Simulation summary

When an In atom (neighbours O at 2.13, 2.14, 2.15, 2.16 and 2.25 Å; nearest metal In at 3.18 Å; 4.89 Å from the defect) at an O vacancy with one H 2.7 Å away (charge 0; as H on metal; the missing O was bonded to 1 In, 1 Ga and 1 Zn; the metals nearest to the vacant site are In at 2.0 Å, Zn at 2.1 Å, Zn at 2.3 Å, Zn at 3.1 Å and In at 3.2 Å) in glassy InGaZnO4 is calculated with LAK on r2SCAN geometries (remark: not checked against measurements; a learned potential made the glass; the structure isn't a minimum in HSE06; it may ionize in a larger cell; the isotropic part lacks core polarization; this form is never the stable one in HSE06), the isotropic ¹¹⁵In hyperfine coupling is 246 MHz, the principal ¹¹⁵In hyperfine value (smallest in size) is 242 MHz, the principal ¹¹⁵In hyperfine value (middle in size) is 242 MHz and the principal ¹¹⁵In hyperfine value (largest in size) is 253 MHz.